Simulation summary

splitting of adsorbed O2 into 2 adsorbed oxygen atoms on the ruthenium (0001) surface carrying 1.3 cyclopentadienyl groups per square nanometer, 1.59 nm² of surface per periodic cell / harmonic transition-state theory on r2SCAN+rVV10//rev-vdW-DF2 (remark: the same calculation in rev-vdW-DF2 missed its lab check on clean surfaces' barriers; any barrier to entering the layer is left out) / log10 of the unblocked reaction probability per gas-surface encounter at 300 °C (no blocking by the layer): 0.0
Al(CH3)I2(a) → Al(CH3)I(a) + I(a) on the Mo(110) facet / harmonic transition-state theory on optB88-vdW//rev-vdW-DF2 (remark: the same calculation in rev-vdW-DF2 missed its lab check on barriers; the path may not begin at the reactant's pose) / log10 of the probability of reaction per surface impingement from the gas at 300 °C: 0.0
the reaction HF* → F* + H* on Rh(111) precovered with 13.9 F per nm², 1.01 nm² cell / harmonic transition-state theory on rev-vdW-DF2 (remark: this method missed its lab check on clean surfaces' barriers) / log10 of the unblocked reaction probability per gas-surface encounter at 300 °C (no blocking by the layer): -22.3